formula; symmetry; functional; volume [Å³ per atom]
(CO2)3(Cl2); #167; r2SCAN; 19.9
Ba4Sc2Cr5HfGe2VO8; #123; r2SCAN; 16.6
Tl2MoO6; #15; r2SCAN; 13.5
TaV2C2; #70; r2SCAN; 11.2
Co2Ru5; #63; r2SCAN; 12.8
Ca2C3; C2/m; r2SCAN+rVV10; 14.4
Bi4Te5; #160; r2SCAN+rVV10; 35.2
GaRhF6; #155; r2SCAN; 11.6
Ni3Ga2As; #187; r2SCAN; 13.9
Fe2OCl4; C2/m; r2SCAN+U+rVV10; 20.4
SrCuAsF7; #11; r2SCAN; 16.5
LaMnCoSn2; #129; r2SCAN; 22.6